Computed values

At the PW6B95-D3(BJ)//ωB97X-D3(BJ) level, the reactant complex of the gas-phase reaction Ru(C2H5)Cp(CO)2 + cyclo[OSiH2OSiH2OSiH2OSiH2] → Ru(OSiH2OSiH2OSiH2OSiH2CH2CH3)Cp(CO)2 (singlet; second reactant: a molecular model of a siloxane ring of four Si; surface modeled: silica) (remark: not checked against measurements) shows an enthalpy at 298 K relative to the separated reactants of -31.3 kJ/mol.

According to r2SCAN+rVV10, the etch step (*O)3Si(CF3) + HCl(g) → (*O)2SiCl(CF3) + *OH (HCl breaking the Si-O back bond) on (101) surface of α-cristobalite SiO2 with a single-silanol density of 4.9 nm⁻² (A_cell = 1.63 nm²) (remark: so low a frequency is only rough) has a lower bound on the transition state's imaginary frequency of 114 cm-1.

According to rev-vdW-DF2, adsorbed W(CH3NCH2) on Si-terminated tetragonal WSi2(112) (remark: this method missed its lab check) has a formation energy (against W(s), CH4(g), NH3(g) and H2(g)) of 1.83 eV.

At the HSE06 on r2SCAN+rVV10 geometries level, a freestanding (100)-oriented Hf0.5Zr0.5O2 thin film 6 cation layers thick, cut from the ferroelectric orthorhombic Pca2_1 phase (polarization along the c axis, alternating Hf/Zr layers, coverage of 2 HF per 26 Å² on each surface) (remark: not checked against measurements; sensitive to the arrangement of H; the k-mesh can miss a band edge) shows an electron affinity (from the bulk band edge, polarization's positive face) of 2.68 eV and an electron affinity (from the bulk band edge, polarization's negative face) of 2.88 eV.

According to ωB97M-V//ωB97X-D3(BJ), the gas-phase dissociation ZnBrI⁺ → ZnBr + I⁺ (remark: not checked against measurements) has a dissociation energy at 0 K of 3.67 eV.

At the r²SCAN level, polar orthorhombic (Pca21) ZrO2 with Ge on 6.25% of the cation sites ((001) film at 0% biaxial strain, one quasi-random Zr30Ge2O64 cell, uniform polarization reversal with oxygen crossing the cation planes, through Pbcm) (remark: not checked against measurements) shows a switching barrier of 171.5 meV per formula unit, an energy of the reversed state relative to the start, with the dopants left in place of 0.3 meV per formula unit and a spontaneous polarization (half the charge switched along c) of 79.3 μC/cm².

According to RPBE//rev-vdW-DF2, the reaction Ru(C2H5)* → Ru* + C2H5* on Ru(10-11) (remark: this method puts whole depositions too far uphill) has a reaction energy (each species adsorbed separately) of 0.46 eV.

At the scalar-relativistic r2SCAN level, an isolated system of one neutral fluorine atom and one neutral yttrium atom (best candidate found for the electronic ground state) shows an energy of the next electron configuration found above the lowest (0.6 Å apart) of 0.82 eV, an energy of the next electron configuration found above the lowest (0.7 Å apart) of 0.70 eV, an energy of the next electron configuration found above the lowest (0.8 Å apart) of 0.18 eV, an energy of the next electron configuration found above the lowest (0.9 Å apart) of 0.83 eV, an energy of the next electron configuration found above the lowest (1 Å apart) of 0.41 eV and an energy of the next electron configuration found above the lowest (1.1 Å apart) of 0.04 eV.

At the optB88-vdW//rev-vdW-DF2 level, the reaction Mo(OH)Cl4* → MoOCl4* + H* on Mo/Si-terminated tetragonal MoSi2(110) (remark: this method puts whole depositions too far uphill) shows a reaction energy (each species adsorbed separately) of 0.05 eV.

At the HSE06 level, interstitial oxygen near the interface between amorphous HfO2 and the underlying amorphous In3GaZn2O8 (inside the amorphous HfO2 film, 2.8 Å off interface 1, +2 state bonded to 3 hafnium and 1 oxygen, -2 state bonded to 3 hafnium) (remark: one site in one model; one charge is only metastable; the glass itself may hold the carrier; the defect moves or rebonds away from this site; this method missed its lab check) shows a transition level above valence band of amorphous In3GaZn2O8 (+2/0) of -0.28 eV, a transition level below conduction band of amorphous In3GaZn2O8 (+2/0) of 2.54 eV, a transition level above valence band of amorphous HfO2 (+2/0) of 0.16 eV and a transition level below conduction band of amorphous HfO2 (+2/0) of 5.39 eV.

At the HSE06 level, a Hf_{i} center in diamond cubic silicon (charge +2, spin 1, about C3v symmetry, nucleus: Si with 4 Si at 2.33 to 2.36 Å, 4.85 Å from the atom with the most spin, mean of 3 alike) (remark: the ground state is unsure; the isotropic part lacks core polarization) shows a principal ²⁹Si hyperfine value (smallest in size) of -10.1 MHz, a principal ²⁹Si hyperfine value (middle in size) of -10.3 MHz and a principal ²⁹Si hyperfine value (largest in size) of -11.9 MHz.

According to r²SCAN, a vacancy on Si's site in 4H-silicon carbide (4H, Si(k) site, q = +2) (remark: rough, as its electronic state depends on the k-points; a lower structure may have been missed; this charge state may not be the stable one) has a distance from the vacant site to C (the 3 nearest C) of 2.09 Å and a distance from the vacant site to C (the 4th nearest C) of 2.14 Å.

At the HSE06 (partly with r2SCAN force constants) + T-matrix and Boltzmann transport level, a Ca_{Ga} center in indium gallium zinc oxide [R3m, rhombohedral] (ordered cell, q = -1, no phonon-electron scattering, isotropic average) (remark: the same calculation in r2SCAN missed its lab check on dopants that give free carriers; the defect's scattering is probably a little low; the real, disordered material conducts heat much less well) shows a lattice thermal conductivity at 300 K (1e17 defects/cm³) of 25.4 W/(m K), a lattice thermal conductivity at 300 K (1e18 defects/cm³) of 25.4 W/(m K), a lattice thermal conductivity at 300 K (1e19 defects/cm³) of 25.1 W/(m K), a lattice thermal conductivity at 300 K (1e20 defects/cm³) of 22.8 W/(m K) and a lattice thermal conductivity at 300 K (1e21 defects/cm³) of 15.7 W/(m K).

According to DD-RSH-CAM, a Ti_{Dy} center in cubic dysprosium oxide (substitutional site 8a, coordination number 6 with O ligands, mean bond length at the site 2.28 Å) has a distance from the Ti atom to its nearest neighbour, O (charge +1) of 1.98 Å, a displacement of the Ti atom from the lattice site (charge +1) of 0.02 Å, a distance from the Ti atom to its nearest neighbour, O (charge 0) of 2.11 Å, a displacement of the Ti atom from the lattice site (charge 0) of 0.00 Å, a distance from the Ti atom to its nearest neighbour, O (charge -1) of 2.26 Å and a displacement of the Ti atom from the lattice site (charge -1) of 0.00 Å.

At the PBEsol ΔSCF on r2SCAN+rVV10 geometries level, a Br atom (bonded to Ti; accepting an H bond from O; one of 4 alike) of intact adsorbed TiBr4 on hydroxyl-covered (0001) face of alpha-Al2O3 bearing 15.3 bridged OH groups per square nanometre (at a coverage of 0.73/nm²) (remark: its lab check passed, but had no case like this) shows a core-level Br 3d5/2 binding energy (from the vacuum level of the adsorbate-free surface, calibrated to one measured line) of 72.42 eV.

At the ωB97M-V/SMD//B3LYP-D4 level, the aqueous cleavage of the Si-O bond of Si(OH)3-OSiH3 (a cluster model of SiO2) by F⁻ (6 further explicit waters, etchant at 1 mol/L, associative path) (remark: this method missed its lab check) shows a Gibbs energy of the reactant complex relative to the separated reactants (25 °C) of 2.3 kJ/mol, a Gibbs energy of the first transition state relative to the separated reactants (Si-F forms, 25 °C) of 32.3 kJ/mol, a Gibbs energy of the intermediate relative to the separated reactants (adduct, 25 °C) of 11.8 kJ/mol, a Gibbs energy of the second transition state relative to the separated reactants (Si-O breaks, 25 °C) of 56.9 kJ/mol and a Gibbs energy of the product complex relative to the separated reactants (25 °C) of 19.5 kJ/mol.